{"formula": "baddeleyite (ZrO2)", "case": "O_i–Hf_Zr center, charge -1, spin 1/2, about C1 symmetry, nucleus: Zr with 8 O at 2.07 to 2.36 Å, 2.21 Å from the atom with the most spin", "xc": "hybrid DFT (HSE06)", "remark": "this charge is never the stable one; the isotropic part lacks core polarization", "⁹¹Zr anisotropic hyperfine coupling constant b (A∥ = a + 2b) [MHz]": 0.49}